Calculations on C15 SrRh2 with DFT-r2SCAN yield an atomic volume of 19.0 Å³/atom.